According to r2SCAN+rVV10, Co2PdBi in Pmc21 has a ρ of 11.21 g/cc, an energy relative to the most stable decomposition products of 68 meV atom⁻¹, a cohesive energy Ec of 4.33 eV per atom and a density of states at the Fermi level of 0.58 per eV per atom.
At the r2SCAN meta-GGA level, Tb3Fe2Si3 in Cmcm, orthorhombic shows a ρ of 7.35 g/cc, an energy relative to the most stable decomposition products of 43 meV atom⁻¹ and a density of states at the Fermi level of 0.60 per eV per atom.
At the r2SCAN meta-GGA level, lutetium tellurate in P2/c, monoclinic (treated as non-magnetic) shows a ρ of 8.72 g/cc and a cohesive energy Ec of 5.84 eV per atom.
According to r2SCAN+rVV10, zinc-blende indium arsenide in F-43m, cubic has a ρ of 5.60 g/cc, an energy relative to the most stable decomposition products of -274 meV atom⁻¹ and a cohesive energy Ec of 3.21 eV per atom. Experiment gives InAs (F-43m) a density of 5.67 g/cm³ (zincblende, 300 K) and a cohesive energy of 549 kJ/mol (zinc blende).
According to r2SCAN meta-GGA, ScW in P4/nmm has a ρ of 9.42 g/cc, an energy relative to the most stable decomposition products of 91 meV atom⁻¹, a cohesive energy Ec of 5.91 eV per atom and a density of states at the Fermi level of 0.66 per eV per atom.
According to r2SCAN meta-GGA, Zr2IrSn in P21/m, monoclinic has a ρ of 9.44 g/cc, an energy relative to the most stable decomposition products of 101 meV atom⁻¹, a cohesive energy Ec of 6.15 eV per atom and a density of states at the Fermi level of 0.64 per eV per atom.
According to r2SCAN meta-GGA, CoGaGe2 in Cmcm, orthorhombic has a ρ of 6.21 g/cc, an energy relative to the most stable decomposition products of 167 meV atom⁻¹, a cohesive energy Ec of 3.77 eV per atom and a density of states at the Fermi level of 0.29 per eV per atom.
At the r2SCAN meta-GGA level, CuIn3O6 in Ia-3, cubic shows a ρ of 6.82 g/cc, an energy relative to the most stable decomposition products of 71 meV atom⁻¹ and a cohesive energy Ec of 4.29 eV per atom.
According to r2SCAN+rVV10, YAl3S6 in Cc (no spin) has a ρ of 2.67 g/cc and a cohesive energy Ec of 4.84 eV per atom.
At the r2SCAN+U level, Cu7PdO6 in C2/m, monoclinic shows a ρ of 6.28 g/cc and an energy relative to the most stable decomposition products of 25 meV atom⁻¹.
According to r2SCAN+U, La3TiO6 in P1, triclinic has a ρ of 6.45 g/cc and an energy relative to the most stable decomposition products of 54 meV atom⁻¹.
At the r2SCAN meta-GGA level, SrScRhS4 in P-1, triclinic shows a ρ of 3.83 g/cc, an energy relative to the most stable decomposition products of 34 meV atom⁻¹ and a cohesive energy Ec of 4.99 eV per atom.